First-principles data

Formula  Symmetry  Functional  Remark  V/N [Å^3/atom]
Br3Cs4I  Cmmm  r2SCAN  -  51.5
RuGaGe  F-43m  SevenNet-l3i5 (machine-learned potential)  -  17.4
MgPt2ScY  F222  vdW-DF2  -  22.3
Au2GaInTe4  I-42m  WC  -  31.1
Mg5Ag  R32  LDA  -  19.5
HfZrZnGa  I-4m2  HSE06  -  18.4
HfNiS4Zr  Cm  HSE06  -  19.2
MnPt5  P4/mmm  r2SCAN  not the ground state  15.1